DFT results

MgTi2TaO6 (space group No. 146), +1.6% (0001) biaxial strain, out-of-plane dimension fixed / DFT (PBEsol) / energy relative to the unstrained cell: 7.211 meV/atom / mean in-plane stress, positive in tension: 7.107 GPa
epsilon1-Cu3Ge (space group Pmmn), +2% biaxial strain in the (001) plane, other dimensions held / PET-MAD-S 1.6 (machine-learned potential) / energy relative to the unstrained cell: 7.916 meV/atom / mean in-plane stress, positive in tension: 4.902 GPa
PbZrO3 (space group No. 11), uniaxial strain ∥ [010]: +2.4% / DFT (PBEsol) / energy relative to the unstrained cell: 3.121 meV/atom / uniaxial stress, positive in tension: 3.179 GPa
Ba2CoZnO2S2 (space group P3m1), +2.4% biaxial strain in the (0001) plane / MACE-MPA-0 (machine-learned potential) / energy relative to the unstrained cell: 7.527 meV/atom / mean in-plane stress, positive in tension: 2.204 GPa
Na4K2I5Cl (space group C2/m), +3.6% shear strain between [010] and [001] / r2SCAN meta-GGA (remark: doubtful: the cell may not be fully relaxed) / energy relative to the unstrained cell: 1.147 meV/atom
ordered Sn1.25Si0.75Pb (space group No. 156), (11-20)-plane biaxial strain: +1.5% / PET-OMat-S (machine-learned potential) / energy relative to the unstrained cell: 3.098 meV/atom / mean in-plane stress, positive in tension: 0.945 GPa
FeCo7 (space group No. 225), (001)-plane biaxial strain: +1% / CHGNet 0.3.0 (machine-learned potential) / energy relative to the unstrained cell: 0.557 meV/atom / mean in-plane stress, positive in tension: 0.760 GPa
φ-AgIn2 (space group I4/mcm), +1.5% uniaxial strain along [110] / DFT (PBEsol) (remark: doubtful: the k-mesh, or the interpolation on it, may be too coarse) / energy relative to the unstrained cell: 0.132 meV/atom / uniaxial stress, positive in tension: 0.291 GPa
MoFe4Au (space group No. 216), +2% (001) biaxial strain, out-of-plane dimension fixed / EAM (force field) / energy relative to the unstrained cell: 14.29 meV/atom / mean in-plane stress, positive in tension: 8.381 GPa
ZrSiTe, 2D sheet, ε = +3% along the shortest lattice translation, zero transverse strain / DFT (PBEsol) (remark: doubtful) / energy relative to the unstrained cell: 10.29 meV/atom
Hg3SeTe2 (space group I-4m2), +2.4% shear strain between [100] and [001] / DFT (PBEsol) / energy relative to the unstrained cell: 1.155 meV/atom / shear stress: 0.477 GPa
CsUTiTe5 (space group No. 51), +2.4% (001) biaxial strain, out-of-plane dimension fixed / SevenNet-l3i5 (machine-learned potential) / energy relative to the unstrained cell: 5.214 meV/atom / mean in-plane stress, positive in tension: 0.913 GPa
BaCoZnAl (space group R3m), +4.5% biaxial strain in the (11-20) plane, other dimensions held / CHGNet 0.3.0 (machine-learned potential) / energy relative to the unstrained cell: 27.09 meV/atom / mean in-plane stress, positive in tension: 3.830 GPa
Fe2IrRh3Pt3 (space group No. 8), +1.5% (010) biaxial strain, out-of-plane dimension fixed / SevenNet-l3i5 (machine-learned potential) (remark: not the ground state) / energy relative to the unstrained cell: 8.861 meV/atom / mean in-plane stress, positive in tension: 6.381 GPa
FePtNi4 (space group No. 65), +4.5% (100) biaxial strain, out-of-plane dimension fixed / r2SCAN meta-GGA (remark: doubtful) / energy relative to the unstrained cell: 58.71 meV/atom
ZrIrGa5 (space group No. 123), (001)-plane biaxial strain: +1% / DFT (PBEsol) (remark: doubtful) / energy relative to the unstrained cell: 1.897 meV/atom